According to HSE, a neutral Cd-on-Zn antisite in CdZn2STe2 [I-4m2] (30-atom cell, from the pure elements) has a formation energy of 0.11 eV.
At the GGA-PBEsol level, a neutral vacancy on the vanadium sublattice (v_V) in NbVO₅ [P4/nmm, No. 129] (28-atom cell, from the pure elements) shows a formation energy of 16.31 eV.
At the GGA-PBEsol level, neutral Ga on the Cu site (Ga_Cu) in CuCd₂GaTe₄ [I-42m, No. 121] (32-atom cell, from the pure elements) (remark: doubtful) shows a formation energy of 1.00 eV.
At the PET-MAD-S 1.6 (machine-learned potential) level, neutral Sb on the In site (Sb_In) (site 5 of 6) in In₆GaSb₇ [P1, No. 1] (28-atom cell, from the pure elements) shows a formation energy of 1.48 eV.
According to r²SCAN, a neutral vacancy on the C sublattice (V_C) (site 3 of 6) in Al₄Hf₂ZrC₆ [R3m, No. 160] (52-atom cell, from the pure elements) has a formation energy of 1.23 eV.
According to OFR2, neutral In on the Rh site (In_Rh) in Y₃Rh₃In₂ [P6₃/mcm, No. 193] (32-atom cell, from the pure elements) (remark: doubtful: it includes the strain energy of another functional's geometry) has a formation energy of 1.07 eV.
At the r²SCAN+SOC level, a neutral vacancy on the Ru sublattice (V_Ru) in Ru₂NiB₂ [P4/mbm, No. 127] (40-atom cell, from the pure elements) shows a formation energy of 1.36 eV.
At the r²SCAN level, a neutral In-on-Ga antisite in In3GaP2Sb2 [R3m] (32-atom cell, from the pure elements) shows a formation energy of 0.24 eV.
At the HSE level, a neutral Pt vacancy in BaPt4In [F-43m] (24-atom cell, from the pure elements) (remark: doubtful: it includes the strain energy of another functional's geometry) shows a formation energy of 1.79 eV.
At the SevenNet-0 (machine-learned potential) level, a neutral vacancy on the Al sublattice (V_Al) (next to 6 Al and 6 Cu) in Pt₂Cu₃Al₂ [R3m, No. 160] (28-atom cell, from the pure elements) shows a formation energy of 0.79 eV.
At the r²SCAN level, neutral Al on the Sc site (Al_Sc) in YSc₂AlN₄ [R-3m, No. 166] (32-atom cell, from the pure elements) shows a formation energy of 2.38 eV.
According to optPBE-vdW, a neutral vacancy on the Sr sublattice (V_Sr) in strontium copper oxychloride [I4/mmm, No. 139] (35-atom cell, from the pure elements) (remark: doubtful: it includes the strain energy of another functional's geometry) has a formation energy of 6.91 eV.